formula & space group & case & theory & remark & WF [eV] \\
\hline
intermetallic Pd$_{2}$Al (001) surface & Pnma & 11.7-Å-thick slab & DFT (PBEsol) & - & 4.53 \\
V2WMo2 & R-3m & (10-11) surface, 7.2 Å film & r2SCAN+rVV10 & - & 3.73 \\
intermetallic TiTa$_{2}$Nb$_{2}$ (110) surface & C2/m & 8.7-Å-thick slab & HSE06 hybrid DFT & - & 3.90 \\
AuAgCu2 & Pmmm & (110) surface, 6.6 Å film & DFT (PBEsol) & - & 4.91 \\
PtFeO2 & R-3m & (11-20) surface, 8.3 Å film & TM & - & 4.61 \\
TiRh2 & - & (010) film, about 12 Å thick, with Mn for the outermost Ti & HSE03 & - & 4.79 \\
TiSnSSe$_{3}$ & - & neutral Se vacancy (site 5 of 6) in a sheet, 36 atoms per supercell & DFT (PBEsol) & doubtful & 5.45 \\
palladium silver antimonide Pd$_{2}$AgSb & Fm$\bar{3}$m & (110) face, 9.1-Å-thick slab & AM05 & - & 4.47 \\
intermetallic NiAgAl$_{3}$ (11$\bar{2}$0) surface & R3m & 4.2-Å-thick slab & HSE06 hybrid DFT & - & 4.41 \\
lanthanum cobaltate (100) surface & Pnma & 10.6-Å-thick slab & DFT (PBEsol) & doubtful & 4.95 \\
magnesium manganese phosphide MgMnP & P4/nmm & (100) face, 9.3-Å-thick slab & DFT-LDA & - & 4.38 \\
intermetallic Rh$_{5}$Al (101) surface & P4/mmm & 10.6-Å-thick slab & HSE06 hybrid DFT & - & 4.58 \\